- Mn2FeB2 (P4/mbm): optB86b-vdW density of states within about 0.4 eV of the Fermi level 0.804 states/eV per atom, spin polarisation near the Fermi level 19.65 %, largest spin moment on one atom 1.785 μB
- rhombohedral Co1 Cu1 O3 (R-3, no. 148), rhodium-on-cobalt substitution, substituted fraction x = 1/8: PBEsol density of states within about 0.4 eV of the Fermi level 0.807 states/eV per atom, spin polarisation near the Fermi level -0.85 %, largest spin moment on one atom 0.301 μB
- Hf2Ru6B (Fm-3m), C substituting for B, 1 in 4: r²SCAN+D3(BJ)-ATM density of states within about 0.4 eV of the Fermi level 1.007 states/eV per atom
- tetragonal Al4 Cu3 La2 Pt1 (P-4m2, no. 115): rev-vdW-DF2 density of states within about 0.4 eV of the Fermi level 0.646 states/eV per atom
- CuIn4AlO8 (F-43m): PBEsol density of states within about 0.4 eV of the Fermi level 0.430 states/eV per atom, spin polarisation near the Fermi level -21.32 %, largest spin moment on one atom 0.172 μB
- trigonal In3 La3 Pt2 Rh1 (P31m, no. 157), lead-on-indium substitution, substituted fraction x = 1/9: mBEEF density of states within about 0.4 eV of the Fermi level 0.653 states/eV per atom
- rhombohedral Bi1 C2 Sc4 (R-3m, no. 166), tungsten-on-scandium substitution (site 2 of 2), 25% W-doped: HSE06 density of states within about 0.4 eV of the Fermi level 0.407 states/eV per atom
- LaNiO3 (R-3c), Hf substituting for Ni, 25% Hf: r²SCAN density of states within about 0.4 eV of the Fermi level 0.087 states/eV per atom, spin polarisation near the Fermi level 89.44 %, net spin moment of the cell 4 μB, largest spin moment on one atom 1.421 μB
- monoclinic Cu7 Ga1 Pt8 (P2/m, no. 10), well-separated dopants: r²SCAN-L density of states within about 0.4 eV of the Fermi level 0.488 states/eV per atom
- SiTe (R-3m): BEEF-vdW (remark: doubtful) density of states within about 0.4 eV of the Fermi level 0.254 states/eV per atom
- cubic Cu2 Ti1 (Fd-3m, no. 227), magnesium-on-titanium substitution, substituted fraction x = 1/8: v2-sregTM density of states within about 0.4 eV of the Fermi level 0.947 states/eV per atom, spin polarisation near the Fermi level 21.09 %, net spin moment of the cell 10.8 μB, largest spin moment on one atom 1.034 μB
- bcc vanadium, substitutional molybdenum atom, substituted fraction x = 1/32: r²SCAN density of states within about 0.4 eV of the Fermi level 1.536 states/eV per atom
- tetragonal La1 Mg5 Y2 (I4/mmm, no. 139), neutral missing yttrium atom, calculated in a cell of 40 atoms: rMS-RPBEl (remark: doubtful: the average over energy may be far from the value at the Fermi level itself, and can even change the other way) density of states within about 0.4 eV of the Fermi level 0.757 states/eV per atom
- tetragonal dizirconium silicide (Zr2Si) (I4/mcm, no. 140), cobalt-on-silicon substitution, substituted fraction x = 1/8: r²SCAN density of states within about 0.4 eV of the Fermi level 0.743 states/eV per atom
- ZrIrIn5 (P4/mmm), Hf substituting for Zr, 1 in 4: r²SCAN+SOC density of states within about 0.4 eV of the Fermi level 0.405 states/eV per atom
- monoclinic Hf2 S1 Te3 (Pm, no. 6): HSE03 density of states within about 0.4 eV of the Fermi level 0.111 states/eV per atom
- NbAuAl (I4mm): TM density of states within about 0.4 eV of the Fermi level 0.491 states/eV per atom
- IrPt4Pd3 (C2/m), Au substituting for Pd (next to 4 Pd and 8 Pt), 1 in 12: HSE06 density of states within about 0.4 eV of the Fermi level 1.016 states/eV per atom
- B20 PtAl (P213): HSE06 density of states within about 0.4 eV of the Fermi level 0.191 states/eV per atom
- cubic Cu1 Ni4 Zr1 (F-43m, no. 216), neutral nickel-on-copper antisite defect, calculated in a cell of 24 atoms: r²SCAN density of states within about 0.4 eV of the Fermi level 0.780 states/eV per atom
- Ti4ZnGa11 (P4mm), Nb substituting for Ti (site 3 of 4), 25% Nb: HSE06 density of states within about 0.4 eV of the Fermi level 0.226 states/eV per atom
- Hg2NbF6 (P-31m), neutral Hg vacancy, 27-atom cell: PBEsol density of states within about 0.4 eV of the Fermi level 0.067 states/eV per atom
- trigonal Cu8 Pd1 Sc3 (P3m1, no. 156), neutral palladium-on-copper antisite defect (site 1 of 4), calculated in a cell of 36 atoms: r²SCAN density of states within about 0.4 eV of the Fermi level 0.571 states/eV per atom
- orthorhombic Al1 Cu12 Ti3 (Fmm2, no. 42): SOGGA density of states within about 0.4 eV of the Fermi level 0.504 states/eV per atom
- Ta4SnC2As (P-6m2): r²SCAN+SOC density of states within about 0.4 eV of the Fermi level 0.371 states/eV per atom
- orthorhombic Ir4 La3 P4 (Immm, no. 71), neutral lanthanum self-interstitial, calculated in a cell of 33 atoms: r²SCAN density of states within about 0.4 eV of the Fermi level 0.428 states/eV per atom
- PdAl6Ge2 (P31m), neutral Ge vacancy, 27-atom cell: r²SCAN density of states within about 0.4 eV of the Fermi level 0.266 states/eV per atom
- trigonal Ge1 Hf1 Pd1 (P31m, no. 157), gallium-on-germanium substitution (next to 6 Hf and 3 Pd), substituted fraction x = 1/9: HSE06 density of states within about 0.4 eV of the Fermi level 0.324 states/eV per atom
- LaRhGa (P4/nmm), Pb substituting for Ga, 1 in 8: HSE06 density of states within about 0.4 eV of the Fermi level 0.553 states/eV per atom
- YScHf2P4 (P2/m), neutral Hf-on-Sc antisite, 32-atom cell: r²SCAN density of states within about 0.4 eV of the Fermi level 0.336 states/eV per atom
- Sc2ZrGa2 (P4/mbm), Si substituting for Ga, 1 in 12: PBEsol density of states within about 0.4 eV of the Fermi level 1.076 states/eV per atom
- trigonal Mo3 S7 Te1 Zr1 (P3m1, no. 156): r²SCAN+rVV10 density of states within about 0.4 eV of the Fermi level 0.170 states/eV per atom